Computed values

- Ba1 O6 Sc1 Sr1 Ti1 (F-43m): LDA (remark: doubtful: it includes the strain energy of another functional's geometry) energy of mixing ΔE_mix (reference states: Ba2ScTiO6 and Sr2ScTiO6, both in space group Fm-3m) 5.165 meV/atom